Simulation summary

Q: What does PET-OMAD-S+D3(BJ) (machine-learned potential) give for InGaBN3 in Cm?
A: The lowest ω$_{opt}$(Γ) (< 0 if imaginary) is 134.0 cm⁻¹.

Task: estimate the MACE-MPA-0 (machine-learned potential) result for InLiO in P4/mmm, tetragonal (under biaxial strain of +1.5% in the (001) plane).
Answer: lowest ω$_{opt}$(Γ) (< 0 if imaginary) 74.80 cm⁻¹

Q: What does SevenNet-0 (machine-learned potential) give for ordered Mg$_{0.75}$Zn$_{0.25}$O in Cmmm, orthorhombic?
A: The lowest ω$_{opt}$(Γ) (< 0 if imaginary) is 149.3 cm⁻¹.

Q: What does r2SCAN give for ordered Ge$_{0.5}$Si$_{0.5}$O$_2$ in C222$_1$, orthorhombic (under biaxial strain of +1% in the (010) plane)?
A: The lowest ω$_{opt}$(Γ) (< 0 if imaginary) is 61.13 cm⁻¹.

Task: estimate the LDA result for chalcopyrite CuGaSe2 in I-42d (-1.6% biaxial strain in the (001) plane).
Answer: lowest ω$_{opt}$(Γ) (< 0 if imaginary) 67.76 cm⁻¹

Task: estimate the PET-OMat-S (machine-learned potential) result for ilmenite-type ZnSnO$_3$ in R$\bar{3}$, rhombohedral (under biaxial strain of +1.5% in the (0001) plane).
Answer: lowest ω$_{opt}$(Γ) (< 0 if imaginary) 102.2 cm⁻¹

Q: What does PBE give for a nanosheet of MoSSe (uniaxial strain ε$_{xx}$ = +3.6%, x ∥ shortest lattice vector)?
A: The lowest ω$_{opt}$(Γ) (< 0 if imaginary) is 195.7 cm⁻¹.

Q: What does PET-OMAD-S (machine-learned potential) give for BaIn$_2$ in P4/nmm, tetragonal (-4.5% [110] uniaxial strain)?
A: The lowest ω$_{opt}$(Γ) (< 0 if imaginary) is 42.80 cm⁻¹.